Calculated properties

| compound | method | remark | migration barrier of the Ge_Al–V_Al complex in the [11̄0] direction [eV] | migration barrier of the Ge_Al–V_Al complex in the [114̄] direction [eV] | activation energy for migration of the Ge interstitial or interstitialcy along [11̄0] [eV] | activation energy for migration of the Ge interstitial or interstitialcy along [114̄] [eV] |
|---|---|---|---|---|---|---|
| Ge diffusion in the Σ9 symmetric tilt grain boundary of fcc Al with (221) boundary plane and [11̄0] tilt axis | RPBE | the same calculation in r2SCAN missed its lab check | 0.23 | 0.37 | 0.28 | 0.53 |